DFT results

* cubic ordered Ga<sub>0.75</sub>Al<sub>0.25</sub>N (P-43m, #215), under biaxial strain of +1.6% in the (001) plane, other dimensions fixed: PBEsol energy relative to the unstrained cell 7.090 meV/atom, mean in-plane stress, positive in tension 6.346 GPa
* monoclinic C<sub>5</sub>Nb<sub>6</sub>, -1.2% [100] uniaxial strain: PBEsol density of states within about 0.4 eV of the Fermi level 0.349 states/eV per atom
* TaVN2 (Imm2), -3% uniaxial strain along [010]: PBE (remark: doubtful) density of states within about 0.2 eV of the Fermi level 0.119 states/eV per atom
* face-centered cubic Ag: PBEsol density of states within about 0.2 eV of the Fermi level 0.263 states/eV per atom, mean Fermi velocity 14.19 10⁵ m/s, shear modulus (Hill average) 34.90 GPa, Young's modulus (Hill average) 95.40 GPa, elastic constant C11 143.8 GPa, elastic constant C12 106.8 GPa; vs experiment: shear modulus 28 GPa (fcc), Young's modulus 80 GPa (fcc, 293 K), C11 120 GPa (fcc, single crystal, 298 K), C12 93.4 GPa (A1, single crystal, 298 K, adiabatic)
* cubic BH<sub>4</sub>Na (F-43m, #216): PBE calculated band gap 6.49 eV
* rhombohedral GeN<sub>4</sub>Si<sub>2</sub> (R3m, #160), +1.2% [1-100] uniaxial strain: CHGNet 0.3.0 (machine-learned potential) volume 9.2 Å³/atom
* trigonal Br<sub>2</sub>ClCuNa<sub>2</sub> (P3m1, #156): PBEsol hole mass (harmonic mean over directions) 1.957 m_e
* tetragonal ordered Hf<sub>0.8</sub>Zr<sub>0.2</sub>N (I4/mmm, #139): PET-MAD-S 1.6 (machine-learned potential) elastic constant C44 93.41 GPa, Poisson's ratio (Hill average) 0.255, longitudinal speed of sound in a polycrystal 5.691 km/s, transverse speed of sound in a polycrystal 3.262 km/s, elastic Debye temperature 474.8 K
* hexagonal N<sub>2</sub>SiZn (P-6m2, #187): PBE+D3(BJ) density of states within about 0.2 eV of the Fermi level 0.272 states/eV per atom, mean Fermi velocity 5.022 10⁵ m/s
* orthorhombic MgGeN2 (Pna21), +2% uniaxial strain along [010]: PBEsol volume 11.8 Å³/atom
* rhombohedral Al<sub>2</sub>GaLuO<sub>6</sub> (R3, #146): PBEsol formation energy -2.85 eV/atom
* c-Si: r²SCAN bulk modulus 97 GPa; vs experiment: bulk modulus 99 GPa (experimental reference value)
* zinc-blende OZn, ε<sub>biax</sub> = -4.5% in the (110) plane: LDA energy relative to the unstrained cell 26.79 meV/atom, mean in-plane stress, positive in tension -7.955 GPa
* rhombohedral ordered Sc<sub>0.5</sub>In<sub>0.5</sub>N (R-3m, #166): MACE-MPA-0 (machine-learned potential) formation energy -0.81 eV/atom
* Ba3B2N4 (P212121): PBEsol longest distance from B to its first shell of neighbours 1.355 Å
* perovskite CrO<sub>3</sub>Y, under biaxial strain of +2% in the (100) plane, other dimensions fixed: MACE-MPA-0+D3(BJ) (machine-learned potential) (remark: not the ground state) energy relative to the unstrained cell 11.50 meV/atom, mean in-plane stress, positive in tension 7.797 GPa
* hexagonal CrNbS<sub>4</sub> (P-6m2, #187), ε<sub>biax</sub> = +1% in the (0001) plane: rev-vdW-DF2 (remark: doubtful) volume 18.1 Å³/atom
* orthorhombic CdHg<sub>2</sub>Te<sub>5</sub>Zn<sub>2</sub> (Imm2, #44), +1.5% [100] uniaxial strain: PBEsol lattice constant a 4.537 Å, lattice constant b 4.474 Å, lattice constant c 31.40 Å, density 6.683 g/cm³, mean distance to the nearest neighbour 2.729 Å, shortest distance from Zn to its first shell of neighbours 2.655 Å
* orthorhombic CSi<sub>2</sub>Sn (Pmm2, #25): revTPSS density of states within about 0.2 eV of the Fermi level 0.243 states/eV per atom, mean Fermi velocity 8.560 10⁵ m/s
* HfTa$_{2}$NbO$_{8}$ (Imm2, #44), +0.8% biaxial strain in the (100) plane: PBE volume 12.4 Å³/atom
* monoclinic Ge<sub>2</sub>O<sub>7</sub>Y<sub>2</sub> (C2/m, #12), at the lattice parameters of Y<sub>2</sub>Si<sub>2</sub>O<sub>7</sub>: PBEsol elastic Debye temperature 320.7 K
* Co2PtNi (C2/m), +3.6% biaxial strain in the (001) plane: PBEsol density of states within about 0.2 eV of the Fermi level 1.204 states/eV per atom, mean Fermi velocity 2.868 10⁵ m/s, spin polarisation near the Fermi level -67.84 %, largest spin moment on one atom 1.809 μB, mean in-plane stress, positive in tension 10.48 GPa
* trigonal Mg3SSeTe (#156), at 2 GPa: PBEsol calculated band gap 1.37 eV
* rhombohedral HgSTeZn (R3m, #160), P = 6 GPa: r²SCAN volume 24.8 Å³/atom